Simulation summary

Crystal & Case & Method & Remark & ⁷¹Ga quadrupole coupling C_Q (eQV_zz/h) [MHz] & Asymmetry parameter η of the electric field gradient tensor \\
\hline
Ga-Zn-O in the amorphous phase (Ga:Zn at. ratio 5:1) & Ga atom (with a share of the trapped electrons; neighbours O at 1.85, 1.89 and 1.94 Å; nearest metal Ga at 2.42 Å; 1.59 Å from the defect) at an O vacancy holding one H (charge -1; as H on metal; the missing O was bonded to 2 Ga and 1 Zn; nearest metals Ga at 1.6 Å, Ga at 1.6 Å, Zn at 2.3 Å, Ga at 2.9 Å and Ga at 3.1 Å) & LAK on r2SCAN geometries & such values missed their lab check; a learned potential made the glass; metals trap two of the electrons & 21.8 & 0.84 \\